Calculated properties

formula	symmetry	case	method	remark	result
conversion of the ring species cyclo[CH(O)CH$_2$CHCHCHCH]* to cyclo[CH(O)CHCHCHCHCH]* with release of H* onto Rh(111)	-	-	rev-vdW-DF2	not checked against measurements	reaction energy (each species adsorbed separately) -0.52 eV
tetragonal (P42/nmc) Hf0.5Zr0.5O2 with Y on 3.12% of the cation sites and Ta on 3.12% of the cation sites	-	stress-free, one quasi-random Hf15Zr15YTaO64 cell	DFT (r2SCAN)	the same calculation in r2SCAN+rVV10 missed its lab check; functionals disagree widely	mean static permittivity (at fixed strain) 89.5; lowest principal static permittivity (at fixed strain) 18.3; middle principal static permittivity (at fixed strain) 108.8; highest principal static permittivity (at fixed strain) 141.4
W	-	Ru$_{W}$ center	RPBE	the same calculation in PBEsol missed its lab check	relaxation volume -1.8 Å³; slope of the formation energy with tensile biaxial strain in the (110) plane 39 meV/%; slope of the formation energy with tensile strain under uniaxial stress along [100] 15 meV/%
monoclinic ZrO$_2$	-	Ru$_{Zr}$ center, total magnetic moment 1 μB for q = -1 and 0 μB for q = -2	HISS	such values missed their lab check	relaxation energy (charge -1, from the geometry of charge -2) 0.99 eV; Huang Rhys factor (charge -1, from the geometry of charge -2) 18; effective phonon energy (charge -1, along the -1/-2 configuration coordinate) 48 meV; relaxation energy (charge -2, from the geometry of charge -1) 0.94 eV; Huang Rhys factor (charge -2, from the geometry of charge -1) 18; effective phonon energy (charge -2, along the -1/-2 configuration coordinate) 45 meV
pair of neutral Li and Ta atoms in vacuum	-	most stable electronic state found	scalar-relativistic r²SCAN	-	energy of the next electron configuration found above the lowest (0.4 Å apart) 0.13 eV; energy of the next electron configuration found above the lowest (0.45 Å apart) 0.26 eV; energy of the next electron configuration found above the lowest (0.5 Å apart) 0.59 eV; energy of the next electron configuration found above the lowest (1 Å apart) 0.96 eV; energy of the next electron configuration found above the lowest (1.1 Å apart) 0.77 eV; energy of the next electron configuration found above the lowest (1.2 Å apart) 0.58 eV
dipolar dissociation (DD) channel e⁻ + CH$_2$ClI → H⁻ + [CHClI]⁺ + e⁻ (gas phase)	-	-	r²SCAN-D4//ωB97X-D3(BJ)	not checked against measurements	thermochemical threshold energy at 0 K 11.20 eV
amorphous Ru$_{50}$Zr$_{50}$ with one Zr atom replaced by Ir	-	mean value over the sites sampled	PBEsol on r²SCAN geometries	not checked against measurements; a learned potential made the glass; only 1 site gave a value; sites were chosen for an easy hop of the host's atom	binding energy to a neighbouring Zr vacancy (positive if they attract) -0.01 eV; barrier to hop into a neighbouring Zr vacancy 0.50 eV
half-Heusler MgPdSb	-	(110) single crystal, in-plane transport perpendicular to [1-10], fully diffuse surface scattering (p = 0)	r²SCAN + a Boltzmann size-effect model	not checked against measurements; its bulk resistivity comes from a calculation that missed its lab check	thin-film resistivity at 295 K (5 nm thick) 18.8 μΩ cm; thin-film resistivity at 295 K (10 nm thick) 14.9 μΩ cm; thin-film resistivity at 295 K (20 nm thick) 12.7 μΩ cm
Ru(cyclo[CCHCHCHCH])(C$_2$H$_5$)(CO)$_2$* on the Ru(0001) surface	-	-	rev-vdW-DF2	a ligand is bound by another atom than usual	longest C-O bond length within the adsorbate 1.24 Å; Ru-O bond length within the adsorbate 2.33 Å
stepped Si(001)-2x1:H surface, SB steps, rebonded edge structure	-	reaction SiHCl3(g) + H* → SiHCl2* + HCl(g) (exchange with a surface group; the two bonds swap partners) at a surface Si atom that is rebonded to a step, slab model with a 4.73 nm² lateral cell	r²SCAN+rVV10	not checked against measurements	adsorption energy before reaction (negative if bound) -0.33 eV; reaction energy (from the separated reactants to the separated products) 0.54 eV; reaction energy (from the separated reactants to the adsorbed products, before desorption) 0.34 eV; desorption energy of the gaseous product 0.20 eV
O-covered Ir(111) (0.25 ML, fcc sites, 2×2)	-	C atom (bonded to H, 2 C and Co; one of 5 alike) of intact adsorbed CoCp(CO)2, surface coverage 0.98 nm⁻²	r²SCAN ΔSCF on r²SCAN+rVV10 geometries	its lab check passed, but had no case like this; partly dissociated, with a bond stretched by over 18%; at best metastable, as a reacted form is lower; a bond of the surface opens	core-level C 1s binding energy (from the Fermi level, calibrated to one measured line) 283.99 eV
amorphous InGaZnO_x (In/Ga/Zn molar ratio 1/3/2)	-	Zn atom (with a share of the trapped electrons; neighbours O at 1.88, 2.01 and 2.14 Å; nearest metal Ga at 2.44 Å; 1.4 Å from the defect) at an O vacancy (charge 0; the missing O was bonded to 1 Ga and 3 Zn; nearest metals Zn at 1.4 Å, Ga at 1.6 Å, Zn at 2.0 Å, Zn at 2.0 Å and Ga at 3.1 Å)	HSE06 ΔSCF on r²SCAN geometries	not checked against measurements; a learned potential made the glass	core-level Zn 2p binding-energy shift (relative to its element's mean in the defect-free film) -0.12 eV
gaseous AgCp	-	name: (cyclopentadienyl)silver	B2GP-PLYP-D3(BJ)//ωB97X-D3(BJ)	not checked against measurements	vertical ionization energy 7.49 eV; adiabatic ionization energy 7.23 eV; vertical electron affinity 1.13 eV; adiabatic electron affinity 1.26 eV; anion vertical detachment energy 1.49 eV
Co	P63/mmc	cleavage through a sheet of Ag on Co sites in the (0001) plane, 4.78 Ag per nm² or 1 per 4 primitive cells of the plane, neutral cell, cut between atomic planes 1.98 Å apart	r²SCAN on rescaled PBEsol geometries	not checked against measurements	change in the rigid work of separation per Ag atom (from the pure crystal's) -0.81 eV; peak traction (in rigid separation, estimated at PBEsol's peak opening) 29.8 GPa; relative change in the peak traction (from the pure crystal's, estimated at PBEsol's peak opening) -14.2 %
a-SiO_x with x = 1.5 (simulation cell: Si$_{44}$O$_{66}$)	-	reaction Si-O + HF → Si-F + H-O of one molecule with one Si-O bond, pre-reaction complex at a representative 1.64 Å Si–O bond, attacked Si coordinated by 4 O, leaving O by 2 Si at 124° to that bond	r²SCAN+rVV10	the glass is a bond-switching model	Bader charge of the attacked Si 3.25 e; Bader charge of the leaving O -1.64 e; Bader charge of the molecule's F -0.80 e; Bader charge of the transferred H 0.76 e
reaction Ru(Cp)* + H* → Ru* + CpH* on Al-terminated RuAl(100)	-	-	harmonic transition-state theory on rev-vdW-DF2	this method missed its lab check on barriers; the path may rise further; only an estimate, as no saddle converged	log10 of the forward rate constant in s⁻¹ (200 °C, per site at unit coverages) -11.5; log10 of the forward rate constant in s⁻¹ (300 °C, per site at unit coverages) -7.0; log10 of the forward rate constant in s⁻¹ (400 °C, per site at unit coverages) -3.8; log10 of the backward rate constant in s⁻¹ (300 °C, per site at unit coverages) 7.4